Q: What does r²SCAN-D4//ωB97X-D3(BJ) give for the gas-phase reaction Ru(EtCp)(dmpd) + SiH(NH2)3 → RuH(dmpd) + Si(NH2)3(cyclo[C(CH2CH3)CHCHCHCH]) (second reactant: a molecular model of a hydride on nitride; surface modeled: silicon nitride; dmpd: 2,4-dimethylpentadienyl) (remark: not checked against measurements)?
A: The molar reaction enthalpy ΔrH at T = 298 K is 283.9 kJ mol⁻¹.

Q: What does LAK on r²SCAN geometries give for an In atom (with a share of the trapped electrons; neighbours O at 2.15 and 2.28 Å; nearest metal In at 3.42 Å; 3.87 Å from the defect) at an O vacancy holding one H (charge -1; as H on metal; the missing O was bonded to 1 Ga and 2 Zn; nearest metals Ga at 1.8 Å, Zn at 2.3 Å, Zn at 2.7 Å, In at 3.1 Å and Ga at 3.8 Å) in low-density amorphous InGaZnO4 (4.75 g/cm³) (remark: such values missed their lab check, which had only other elements; a learned potential made the glass; metals trap two of the electrons, and in HSE06 such forms are almost never as stable as charge +1; the sign means little, as η is near 1)?
A: The C_Q (e²qQ/h) of ¹¹⁵In is 376 MHz and the electric-field-gradient (EFG) asymmetry η is 0.91.

Q: What does scalar-relativistic r²SCAN give for the Cu–Se pair (neutral atoms, isolated) (lowest electronic state found, unrestricted calculation)?
A: The ⟨S**2⟩ at r = 0.25 Å is 0.75, the ⟨S**2⟩ at r = 0.3 Å is 0.75, the ⟨S**2⟩ at r = 0.35 Å is 0.75, the ⟨S**2⟩ at r = 0.4 Å is 0.75, the ⟨S**2⟩ at r = 0.45 Å is 8.75 and the ⟨S**2⟩ at r = 0.5 Å is 0.76.

Task: estimate the HSE06 ΔSCF on r²SCAN+rVV10 geometries result for a Ga atom (bonded to 3 C, and to O of the surface) of intact adsorbed GaMe3 on bare (100) face of MgO (areal coverage of 0.71 per square nanometer) (remark: its lab check passed, but had no case like this; its calibration, in a metal, may not carry over).
Answer: BE(Ga 2p3/2) relative to E_vac of the surface prior to adsorption (single-line experimental calibration) 1120.90 eV

Q: What does r²SCAN ΔSCF on r²SCAN+rVV10 geometries give for a Cl atom (bonded to Hf of the surface; accepting an H bond from O) of reacted SiH3Cl (split into SiH3 (on Hf and O) and Cl (on Hf)) on hydroxylated monoclinic HfO2(-111), with 2.3 terminal OH and 2.3 bridging OH per nm² (coverage 0.76 per nm²) (remark: its lab check passed, but had no case like this; other products may be lower)?
A: The BE(Cl 2p3/2) relative to E_vac of the surface prior to adsorption (single-line experimental calibration) is 202.79 eV.

Q: What does transition-state theory on ωB97M-V//r²SCAN+rVV10 give for the reaction Ru(tmm)(CO)3 → Ru(tmm)(CO)2* + CO (Ru(tmm)(CO)3 = tricarbonyl(trimethylenemethane)ruthenium) at a full inhibitor layer of benzenethiol (bound by PhSH + NH2* → C6H5S* + NH3; 3.4 per nm²), less one molecule per cell, on amorphous Si3N4 with 4.3 NH2 and 4.3 NH per 100 Å² of surface (surface cell area 1.16 nm², p = 10 Pa) (remark: not checked against measurements; an unconfirmed saddle; its edge-sharing tetrahedra may be unusually reactive; one patch of a glass that a learned potential made; the slab has a lower form; with estimated vibrations)?
A: The log10 of the net rate per site in s⁻¹ at 150 °C, ignoring competing reactions is -21.1, the log10 of the net rate per site in s⁻¹ at 250 °C, ignoring competing reactions is -17.1 and the log10 of the net rate per site in s⁻¹ at 350 °C, ignoring competing reactions is -14.4.

Q: What does ωB97M-V/C-PCM//B3LYP-D4 give for the aqueous cleavage of the Ge-N bond of Ge(OH)3-NHGeH3 (a cluster model of germanium oxynitride) by OH⁻ (1 M etchant, 3 more waters treated explicitly, associative channel) (remark: this method missed its lab check)?
A: The Gibbs free energy of activation ΔG‡ at 25 °C for the greatest climb from the reactants or any previously reached minimum is 34.9 kJ mol⁻¹ and the log10 k (Eyring, per bond, k in s⁻¹, 25 °C, 1 M etchant) is 6.7.

Q: What does B2GP-PLYP-D3(BJ)//ωB97X-D3(BJ) give for the gas-phase dissociation CH2C≡CH → CH2C + CH (parent molecule: propargyl radical) (remark: not checked against measurements)?
A: The bond cleavage energy at 0 K is 6.83 eV.

Q: What does TASK give for an O vacancy with added N near the interface of orthorhombic Hf0.5Zr0.5O2(100) on amorphous SiO2 (orthorhombic Hf0.5Zr0.5O2 side, distance to interface 1 = 0.7 Å) (remark: one site in one model; shallow levels aren't counted; includes a wider rearrangement of the stack; its depth differs with its charge)?
A: The favoured charge state with the Fermi level at the valence band edge of orthorhombic Hf0.5Zr0.5O2 is 4 e and the stable charge state (EF at CBM of orthorhombic Hf0.5Zr0.5O2) is -1 e.

Task: estimate the r²SCAN-D4/SMD//B3LYP-D4 with 12 explicit outer waters result for the aqueous equilibrium [Ga(C5H7O2)(H2O)4]²⁺ ⇌ [Ga(C5H7O2)(OH)(H2O)3]⁺ + H⁺ (ligand, in any protonation state: acetylacetonate) (remark: the same calculation in ωB97M-V/SMD missed its lab check; the method's mean absolute error on like measurements is 2.6 log units).
Answer: pKa value at 25 °C 3.3

Q: What does r2SCAN give for an O atom (neighbours Ga at 1.88 Å (which has 4 O), Zn at 2.05 Å (4 O), Zn at 2.10 Å (5 O), Zn at 2.14 Å (5 O); 2.47 Å from the defect) at an O vacancy (charge +1; the missing O was bonded to 3 Ga; nearest metals Ga at 1.7 Å, Ga at 1.7 Å, Zn at 3.1 Å, Ga at 3.3 Å and Zn at 3.3 Å) in amorphous phase of In-Ga-Zn-O with 1:3:2 cation stoichiometry (remark: a learned potential made the glass; this form is never the stable one in HSE06)?
A: The spin-up minus spin-down s-electron count in the atomic PAW sphere is 0.005 electrons and the α minus β p-electron population in the atom's PAW sphere is 0.050 electrons.

Task: estimate the r2SCAN result for Sn_Nb in B-diniobium pentoxide [C2/c, No. 15].
Answer: Bader charge on Sn for defect charge state q = +1 2.64 e and Bader charge on Sn for defect charge state q = -1 2.65 e

Q: What does HSE06 ΔSCF on r²SCAN geometries give for an O atom (neighbours In at 2.05 Å (which has 5 O), In at 2.09 Å (5 O), In at 2.18 Å (6 O); 2.54 Å from the defect) at an O vacancy (charge 0; the missing O was bonded to 4 In; nearest metals In at 1.9 Å, In at 2.1 Å, In at 2.2 Å, In at 2.4 Å and Zn at 3.5 Å) in amorphous In-Zn oxide (In:Zn = 1:1) (remark: not checked against measurements; a learned potential made the glass; it may ionize in a larger cell)?
A: The O 1s XPS binding energy shift vs. the mean over O atoms in the defect-free film is -0.15 eV.

Q: What does optB88-vdW//rev-vdW-DF2 give for the splitting of surface-bound CH3F into surface-bound CH3 and one fluorine adatom on the (001) face of beta-Mo2N terminated by molybdenum and nitrogen (remark: not checked against measurements)?
A: The energy change of the surface reaction, each species adsorbed on its own is -1.88 eV.

Task: estimate the PBE0-D3(BJ)//ωB97X-D3(BJ) result for the gas-phase dissociative electron attachment e⁻ + CoCl2(tmeda) → CoCl2⁻ + tmeda (tmeda: tetramethylethylenediamine) (remark: not checked against measurements).
Answer: thermochemical reaction threshold ΔE(0 K) -0.17 eV

Task: estimate the optB88-vdW//r²SCAN+rVV10 result for the reaction Hf(NMe2)4 → C8H23HfN4* + H* (by C-H scission; Hf(NMe2)4 = tetrakis(dimethylamido)hafnium) on disordered RuO2 layer on Ru(0001), with 3.8 OH per nm² (a model of ruthenium's native oxide) (surface cell area 1.57 nm²) (remark: r2SCAN+rVV10 missed its lab check on barriers; a structure isn't fully relaxed; includes a change of the surface's moments; includes a rearrangement of the surface; its electronic state is in doubt; one patch of a glass that a learned potential made).
Answer: energy barrier with respect to the adsorbed state 1.02 eV